- Ca3Mg3La4 (space group P2/m): HISS (remark: doubtful: the cells may differ in a second way, such as a distortion that only some of them made, so their differences needn't come from the stated change) DOS within ~0.4 eV of EF 0.942 states/eV per atom
- Hf2TiN2 (space group C2/m): rev-vdW-DF2 DOS within ~0.4 eV of EF 0.521 states/eV per atom
- orthorhombic IrCuAl2 (space group No. 67): PBEsol DOS within ~0.4 eV of EF 0.089 states/eV per atom
- orthorhombic InS (space group No. 63): HSE12 DOS within ~0.4 eV of EF 0.294 states/eV per atom
- B2 PdCu: r2SCAN+SOC DOS within ~0.4 eV of EF 1.058 states/eV per atom
- tetragonal Hf8Ir2AgAu (space group No. 139): PBEsol DOS within ~0.4 eV of EF 0.597 states/eV per atom, Voigt–Reuss–Hill shear modulus 60.21 GPa, VRH Young's modulus 159.6 GPa, ω_max(Γ) of the simulation cell 176.0 cm^-1, excess enthalpy over a mechanical mixture of P4/mmm Hf4IrAu and P4/mmm Hf4IrAg -1.462 meV atom⁻¹, VRH Poisson's ratio 0.326
- InGaS2 (space group I4/mcm): r2SCAN DOS within ~0.4 eV of EF 0.087 states/eV per atom
- Ca2La2Ru (space group P4/mmm): HSE06 DOS within ~0.4 eV of EF 0.746 states/eV per atom
- orthorhombic Zr4Mo4Al3Ga (space group No. 38), under biaxial strain of +1.2% in the (001) plane: PBEsol DOS within ~0.4 eV of EF 0.533 states/eV per atom, direction-averaged in-plane stress σip (positive for tension) 3.567 GPa
- body-centered cubic V: MS-PBEl DOS within ~0.4 eV of EF 1.675 states/eV per atom
- tetragonal W3NbGeSi7 (space group No. 99): r2SCAN DOS within ~0.4 eV of EF 0.182 states/eV per atom
- trigonal Ta2Sn2S7Se (space group No. 156): r2SCAN+D3(BJ) DOS within ~0.4 eV of EF 0.302 states/eV per atom
- orthorhombic La2Ni4AsPN2 (space group No. 38): optB86b-vdW DOS within ~0.4 eV of EF 0.681 states/eV per atom
- tetragonal CoNb (space group No. 123): r2SCAN DOS within ~0.4 eV of EF 1.054 states/eV per atom, ω_max(Γ) of the simulation cell 276.8 cm^-1
- orthorhombic Ba2Sc2AsP (space group No. 74): r2SCAN DOS within ~0.4 eV of EF 0.877 states/eV per atom, ω_max(Γ) of the simulation cell 300.0 cm^-1, excess enthalpy over a mechanical mixture of P4/nmm BaScAs and P4/nmm BaScP 1.912 meV atom⁻¹
- orthorhombic NbAgCo2Ni2 (space group No. 44): BEEF-vdW DOS within ~0.4 eV of EF 1.052 states/eV per atom, spin polarization near the Fermi level -36.90 %, maximum site-projected spin moment 0.995 μB, excess enthalpy over a mechanical mixture of F-43m NbAgCo4 and F-43m NbAgNi4 15.58 meV atom⁻¹